First-principles data

According to HLE17, CuAgCdSiSe2Te2 (Aem2) has a me* of 0.14 mₑ.
According to HSE06, Os3Si (Fm-3m) has a theoretical energy gap of 0.00 eV.
At the LDA level, Pb2ZnO2Cl2 (C2/m) (remark: doubtful: it includes the strain energy of another functional's geometry) shows a ΔEf of -1.45 eV atom⁻¹.
At the MACE-MPA-0 (machine-learned potential) level, Zr6PtAl2 (P-62m) shows a cell volume per atom of 20.8 Å3/atom.
According to SevenNet-l3i5 (machine-learned potential), Re5Ga (Cmmm) has a cell volume per atom of 15.1 Å3/atom.
At the GGA-PBEsol level, Eu2CdAsSb (Cmc2_1) shows a ΔEf of -0.93 eV atom⁻¹.
According to GGA-PBEsol, CrPt (P4/mmm) has a cell volume per atom of 13.5 Å3/atom.
At the MACE-MPA-0 (machine-learned potential) level, Ca3RhCu (P21/m) (+1.6% biaxial strain in the (100) plane, other dimensions held) shows an E_strained − E_unstrained of 3.422 meV/atom and a ⟨σ∥⟩ (tension positive) of 1.309 GPa.
At the evGW0@r2SCAN level, auric chloride (AuCl3) (P2_1/c) (at 2 GPa) shows a theoretical energy gap of 3.21 eV.
At the HSE06+D3 level, AsSeBr (P6_3mc) shows a density of 4.990 g cm⁻³, a ⟨dNN⟩ of 2.659 Å, a lattice constant a of 3.746 Å, a cell parameter along the c axis of 12.80 Å and a mean bond length between the As site and its 6 nearest neighbours of 2.697 Å.
At the TM level, HfZrTi6Mn4 (I4/mmm) (at 20 GPa) shows a theoretical energy gap of 0.00 eV.
At the r²SCAN level, SrLaPt2P2 (P-3m1) (-1% (0001) biaxial strain) shows a cell volume per atom of 21.3 Å3/atom.
According to r²SCAN, Ge10Sn3SiC2 (Cm) (+3.6% uniaxial strain along [010]) has a lattice constant a of 13.47 Å, a length of lattice vector b of 8.116 Å, a cell parameter along the c axis of 7.867 Å, a density of 5.370 g cm⁻³, a ⟨dNN⟩ of 2.274 Å and a minimum distance from Si to its nearest neighbors of 2.018 Å.
According to r²SCAN, Y4SnPTe2 (Imma) (C2/m ordering, 46% unlike pairs) has a density of 5.619 g cm⁻³, a ⟨dNN⟩ of 2.965 Å, a lattice constant a of 8.540 Å, a length of lattice vector b of 8.654 Å and a cell parameter along the c axis of 12.16 Å.
According to GGA-PBEsol, Ru3Ni2Co2 (R-3m) has a ΔEf of 0.15 eV atom⁻¹.
At the GGA-PBEsol level, WFeB2 (Pnma) (under uniaxial strain of +2% in the [001] direction) shows a cell volume per atom of 9.2 Å3/atom.